Simulation summary

| compound | symmetry | system | functional | remark | result | experimental value |
|---|---|---|---|---|---|---|
| clean (010) facet of NiSi (space group No. 62, Pnma setting, b shortest) | - | removal of one surface atom as Ni(g), 1.13 nm² cell | rev-vdW-DF2//r²SCAN+rVV10 | not checked against measurements; an upper bound | energy of removal at the most favourable site found, using surface ligands where any are needed 5.89 eV | - |
| PtSi | Pnma | (001) surface, outer planes as cut: Pt/Si/Si/Pt at depths of 0.0/0.7/1.7/2.3 Å, axes: 5.7 × 3.6 × 6.0 Å | rev-vdW-DF2 | not checked against measurements | work function 5.00 eV | PtSi (Pnma): work function 5.4 eV (300 K) |
| amorphous Al2O3 surface bearing 7.2 OH groups per nm² | - | reaction O-H* + MoO2Cl2 → O-MoO2Cl* + HCl at a full inhibitor layer of phenol (bound by phenol + OH* → C6H5O* + H2O; 3.6 per nm²), 1.11 nm² cell | optB88-vdW//r²SCAN+rVV10 | not checked against measurements; one patch of a glass that a learned potential made; the slab has a lower form | E(adsorbed products) − E(separated reactants) 0.15 eV | - |
| aqueous cleavage of the Hf-O bond of Hf(OH)3-OAl(OH)2(H2O) (a cluster model of doped or mixed HfO2) by HF with H3O⁺ | - | 3 further explicit waters, etchant at 1 mol/L, its parts already together, a path on which the metal first binds the new group | PBE0-D3(BJ)/SMD//B3LYP-D4 | this method missed its lab check; includes the metal's uptake of water; the metal may hold too few waters; forms with a further bridge, which can be much lower, were left out | Gibbs free energy of association of the separated reactants into the reactant complex at 25 °C -94.1 kJ/mol; G_rel of the 1st TS (forming Hf–F bond, 25 °C, zero at separated reactants) -49.6 kJ/mol; Gibbs energy with respect to the infinitely separated reactants of the intermediate with the bond intact and a new group other than water coordinated to the metal at 25 °C -132.0 kJ/mol; ΔG_TS2 relative to the free reactants (Hf-O breaking, T = 25 °C) -91.9 kJ/mol; Gibbs free energy of the product complex relative to the separated reactants at 25 °C -125.7 kJ/mol | - |